DFT results

1. Si(110), with one F on each top Si atom, etch step (*Si)(*SiF)SiF2 + HF(g) → (*Si)SiF3 + *SiHF (HF breaking the Si-Si chain bond; once the site has reacted with 1 F2), 1.25 nm² cell: rev-vdW-DF2//r2SCAN+rVV10 (remark: r2SCAN+rVV10 missed its lab check on barriers) energy barrier from the adsorbed reactants to the transition state 1.46 eV, ETS (relative to separated reactants) 1.23 eV, reverse barrier height 2.09 eV, ΔE‡_overall (maximum of Ej − Ei with state j after state i) 1.46 eV
2. non-crystalline In–Ga–Zn oxide with [In]:[Ga]:[Zn] = 1:3:2, O atom (bonded to 2 Ga and 2 Zn; 2.77 Å from the defect) at an O vacancy holding one H (charge +1; as H on metal; the missing O was bonded to 1 In, 1 Ga and 1 Zn; nearest metals Zn at 1.7 Å, Ga at 2.0 Å, In at 2.6 Å, Ga at 3.1 Å and Ga at 3.2 Å): HSE06 on r2SCAN geometries (remark: such values missed their lab check; a learned potential made the glass) oxygen-17 quadrupolar coupling C_Q -2.09 MHz